First-principles data

When a random distribution of Zr on the Al sublattice of cubic RuAl (ruthenium aluminide) (space group Pm-3m) (11.8 per 100 lattice sites, or 24% of the Al sites) is calculated with DFT-PBEsol, the typical distance from Zr to the nearest Zr is 3.16 Å, the typical distance from Zr to the nearest Al is 2.99 Å, the typical distance from Zr to the nearest Ru is 2.64 Å, the typical distance from Al to the nearest Al is 2.99 Å, the typical distance from Al to the nearest Ru is 2.58 Å and the typical distance from Ru to the nearest Ru is 2.93 Å.
When an ordered monolayer of the carboxylic acid C19H38O2 (R-COOH → RCOO* + H*, R = octadecyl, H* on a surface anion) on clean GaN(10-10) is calculated with rev-vdW-DF2 (remark: not checked against measurements; a small difference, which magnifies errors), the reaction energy per added molecule (on going from 2.43 to 3.04 per nm², negative if favourable) is -5.1 eV and the reaction energy per added molecule (on going from 3.04 to 4.06 per nm², negative if favourable) is -3.5 eV.
When an In atom (bonded to 6 O; 3.66 Å from the defect) at an O vacancy (charge 0; the missing O was bonded to 2 In, 1 Ga and 1 Zn; nearest metals Ga at 2.2 Å, Zn at 2.2 Å, In at 2.3 Å, In at 2.6 Å and In at 3.0 Å) in amorphous In-Ga-Zn oxide (In:Ga:Zn = 2:1:1) is calculated with LAK on r²SCAN geometries (remark: such values missed their lab check, which had only other elements; a learned potential made the glass; includes a lasting rearrangement of the glass), the quadrupole coupling C_Q of ¹¹⁵In is 195 MHz.
When an O atom (bonded to 3 Ga; 3.63 Å from the defect) at interstitial H (charge +1; as a hydroxyl; nearest metals Ga at 2.4 Å, Ga at 2.4 Å, Ga at 2.6 Å, Ga at 2.7 Å and Ga at 3.4 Å) in Ga₂O₃ in the amorphous phase is calculated with DFT-r2SCAN (remark: such values missed their lab check; a learned potential made the glass), the quadrupole coupling C_Q of ¹⁷O is 7.09 MHz and the field-gradient asymmetry η is 0.16.